DFT results

We ran transition-state theory on rev-vdW-DF2//r²SCAN+rVV10 on the reaction MoCl4* + H2 → MoHCl3* + HCl on SiOCH modeled as methylated amorphous SiO₂ with 2.8 Si-CH₃ and 1.4 OH groups per nm², following O-H* + MoCl₅ → O-MoCl₄* + HCl (1.45 nm² cell, gas at 10 Pa) (remark: not checked against measurements; from a constrained structure, not a true saddle; one patch of a glass that a learned potential made; the reference surface relaxed to a lower form; the slab may have a lower form; with estimated vibrations) and found that its Arrhenius activation energy of the reaction from the adsorbed state (250 °C) is 0.78 eV, its log10 of the rate constant of the reaction from the adsorbed state in s⁻¹ (250 °C) is 3.2 and its log10 of the reaction probability per collision (250 °C) is -9.2.